Simulation summary

crystal  space group  case  theory  remark  result
an O vacancy near the interface of amorphous La2O3 on amorphous HfO2  -  3.5 Å into the amorphous La2O3 from interface 1, at a site bonded to 4 La  HISS  one site in one model; shallow levels aren't counted; the defect moves or rebonds away from this site; includes a wider rearrangement of the stack; a charge that is stable in HSE06 wasn't tried in r2SCAN; a lower structure may be missing  stable charge with the Fermi level at the VBM of amorphous La2O3 2 e; stable charge with the Fermi level at the CBM of amorphous La2O3 -2 e
hydroxylated α-Al2O3(0001), with 15.3 bridging OH per nm²  -  O atom (in C4H10AlO4; bonded to C and Al; accepting 2 H bonds from O) of the adsorbed product of the step O-AlMe(OiPr)* + O3 → O-AlMe(OCMe2-OOOH)* (earlier: AlMe2(OiPr) monomer binds at O-H and loses Me as CH4), coverage 0.73 per nm²  PBEsol ΔSCF on r2SCAN+rVV10 geometries  its lab check passed, but had no case like this; the product may have lower forms  core-level O 1s binding energy (from the vacuum level of the adsorbate-free surface, calibrated to one measured line) 535.43 eV; core-level O 1s binding-energy shift (relative to the substrate's own line) 1.09 eV
titanium (Ti)  P63/mmc  free-standing [10-10] NW (diameter 0.59 nm), 8 atoms per period  r2SCAN  partly reconstructed from the ideal cut; magnetic here, unlike the bulk, perhaps spuriously; a lower magnetic state may have been missed  largest atomic magnetic moment 0.79 μB; lowest atomic magnetic moment (negative if opposed to the largest) -0.76 μB; net sum of the atomic magnetic moments (per 8-atom cell) 1.12 μB
zinc-blende indium phosphide  F-43m  Si–P defect pair (Si_In–P_In), minimum-energy configuration at every charge state  DD-r2SCAN  -  lowest principal value of the elastic dipole (positive if it expands the crystal) (charge +1, Fermi level at the valence band top) -17.9 eV; middle principal value of the elastic dipole (positive if it expands the crystal) (charge +1, Fermi level at the valence band top) -16.8 eV; highest principal value of the elastic dipole (positive if it expands the crystal) (charge +1, Fermi level at the valence band top) 1.7 eV